According to r²SCAN+SOC, the (100) surface of CaAuAl (P4/nmm) (15.0 Å film) has a γ_surf of 1.02 J m-2.

At the DD-RSH-CAM level, LN-type O3SnZn shows a computed maximum gap around the Fermi energy of 4.189 eV and a computed HOMO-LUMO energy gap ΔE_HL of 4.189 eV. In experiments on O3SnZn (R3c), the band gap is 3.4 eV.

At the PBEsol level, a neutral aluminum-site vacancy (site 2 of 5) in ordered AlAs0.4Sb0.6 (Cm) (70-atom supercell) shows a computed maximum gap around the Fermi energy of 0.985 eV and a computed HOMO-LUMO energy gap ΔE_HL of 0.000 eV.

According to r²SCAN-L, MgSe5Sn4 (C2/m) has a density of electronic states g(E) within roughly 0.4 eV on either side of the Fermi level of 0.056 states/eV per atom.

At the TM level, BiGaO6Te (P312) (remark: doubtful: it includes the strain energy of another functional's geometry) shows a ΔH_f of -1.51 eV per atom.

At the LDA level, In2N2Sr(11-20) (P63/mmc) (slab thickness = 3.5 Å) shows an ionization potential of 3.03 eV.

According to HISS, a film, in (110) orientation, of CaMgP2Sr (slab thickness of about 8 Å, indexed in the ordered cell, Ca atoms nearest the surface replaced with Ba) has a computed electronic band gap of 1.36 eV.

At the PBEsol level, a neutral O vacancy (3-fold site) in FeB2O4 (C2/c) (28-atom cell) (remark: not the ground state) shows a density of electronic states g(E) within roughly 0.4 eV on either side of the Fermi level of 0.134 states/eV per atom, a spin polarisation in the vicinity of the Fermi level of -95.52 %, a M_tot per cell of 16 Bohr magnetons and a maximum spin magnetic moment on a single atom of 3.520 Bohr magnetons.

At the HSE12 level, MnN (I4/m) shows a density of electronic states g(E) within roughly 0.2 eV on either side of the Fermi level of 0.076 states/eV per atom.

At the r²SCAN+D3(BJ) level, Ga substituting for Mg in antifluorite Mg2Ge (Fm-3m) (1 in 32) (remark: doubtful) shows a M_tot per cell of 0.001 Bohr magnetons and a maximum spin magnetic moment on a single atom of 0.000 Bohr magnetons.

At the r²SCAN level, a neutral yttrium-site vacancy (next to 3 Te) in Au2Te2Y7 (Imm2) (pure-element reservoirs, 33-atom supercell) shows an E_f of 2.21 eV.

According to r²SCAN+rVV10, a gold substitutional on copper in CuF6Pb (P-1) (1 out of 4) has a substitutional energy of 3.25 eV.

At the PET-MAD-S 1.6 (machine-learned potential) level, a neutral lanthanum-on-iridium antisite defect in Al3Ir2La (Cmcm) (pure-element reservoirs, 24-atom supercell) shows an E_f of 4.28 eV.

According to WC, TiAgZnIn (P4mm) has a density of electronic states g(E) within roughly 0.4 eV on either side of the Fermi level of 0.599 states/eV per atom.

At the r²SCAN level, the (100) surface of MgCdS2 (P-4m2) (18.3 Å film) shows an ionization potential of 6.35 eV.

At the PBEsol+U level, AgO6V2 (P-1) shows a maximum spin magnetic moment on a single atom of 0.421 Bohr magnetons.

According to r²SCAN+rVV10, a silicon substitutional on tin in Co4Ga3Sn (R-3m) (1 out of 4) (remark: doubtful) has a M_tot per cell of 8.525 Bohr magnetons.

According to r²SCAN, a neutral hafnium-on-palladium antisite defect in Fe4HfPd (F-43m) (pure-element reservoirs, 24-atom supercell) has an E_f of -0.45 eV.

At the PBEsol level, IrSbZr (P-42m) shows a bulk modulus B_0 of 151 GPa.

According to r²SCAN, a film, in (10-10) orientation, of Al2In3Ti3 (slab thickness of about 13 Å, indexed in the ordered cell, Al atoms nearest the surface replaced with Ga) has a density of electronic states g(E) within roughly 0.2 eV on either side of the Fermi level of 0.643 states/eV per atom.

According to SCAN, V2W7 (P-3m1) has a density of electronic states g(E) within roughly 0.4 eV on either side of the Fermi level of 0.418 states/eV per atom.

At the HSE06 level, a gold substitutional on palladium in Al2PdTi3 (Cmmm) (1 out of 6) shows a density of electronic states g(E) within roughly 0.4 eV on either side of the Fermi level of 0.693 states/eV per atom.

At the HSE06 level, HgZn4S4Se (Imm2) shows a computed minimum direct band gap of 2.171 eV.

According to mBJ, ordered Mg2AgIn0.5Ga0.5S4 (Amm2) has an electron band mass of 0.33 m₀.